First-principles data

Formula  Space group  Functional  Result
Ag₂AlMg₄  No. 166  DFT (r2SCAN)  plasma frequency 6.70 eV; rms Fermi velocity 10.4 ×10⁵ m/s; resistivity times mean free path 11.8 ×10⁻¹⁶ Ω m²; lowest plasma frequency 6.30 eV; highest plasma frequency 6.90 eV; resistivity times mean free path along best axis 11.1 ×10⁻¹⁶ Ω m²
Ca₂Pd₆Zn₉  No. 191  DFT (r2SCAN)  plasma frequency 4.86 eV; rms Fermi velocity 7.31 ×10⁵ m/s; resistivity times mean free path 16.5 ×10⁻¹⁶ Ω m²; lowest plasma frequency 3.65 eV; highest plasma frequency 6.65 eV; resistivity times mean free path along best axis 10.3 ×10⁻¹⁶ Ω m²
Os₂U  No. 227  DFT (r2SCAN)  plasma frequency 2.68 eV; rms Fermi velocity 2.02 ×10⁵ m/s; resistivity times mean free path 15.6 ×10⁻¹⁶ Ω m²; spin polarisation of current 5 %
ordered SrMg₀.₅Zn₀.₅  No. 123  DFT (r2SCAN)  plasma frequency 4.29 eV; rms Fermi velocity 5.58 ×10⁵ m/s; resistivity times mean free path 16.4 ×10⁻¹⁶ Ω m²; lowest plasma frequency 4.16 eV; highest plasma frequency 4.36 eV; resistivity times mean free path along best axis 16.2 ×10⁻¹⁶ Ω m²
RhYZr  No. 189  DFT (r2SCAN)  plasma frequency 3.05 eV; rms Fermi velocity 2.75 ×10⁵ m/s; resistivity times mean free path 15.6 ×10⁻¹⁶ Ω m²; lowest plasma frequency 2.67 eV; highest plasma frequency 3.68 eV; resistivity times mean free path along best axis 10.2 ×10⁻¹⁶ Ω m²
AlOSc₂Y  No. 123  DFT (r2SCAN)  plasma frequency 3.81 eV; rms Fermi velocity 3.69 ×10⁵ m/s; resistivity times mean free path 12.8 ×10⁻¹⁶ Ω m²; lowest plasma frequency 3.77 eV; highest plasma frequency 3.89 eV; resistivity times mean free path along best axis 12.6 ×10⁻¹⁶ Ω m²
AuBi₂Te  No. 166  r2SCAN+rVV10  plasma frequency 8.50 eV; rms Fermi velocity 12.1 ×10⁵ m/s; resistivity times mean free path 8.64 ×10⁻¹⁶ Ω m²; lowest plasma frequency 8.02 eV; highest plasma frequency 9.38 eV; resistivity times mean free path along best axis 7.10 ×10⁻¹⁶ Ω m²
Ga₇Ir₄La₃  No. 12  DFT (r2SCAN)  plasma frequency 3.20 eV; rms Fermi velocity 4.10 ×10⁵ m/s; resistivity times mean free path 20.8 ×10⁻¹⁶ Ω m²; lowest plasma frequency 2.19 eV; highest plasma frequency 4.35 eV; resistivity times mean free path along best axis 11.9 ×10⁻¹⁶ Ω m²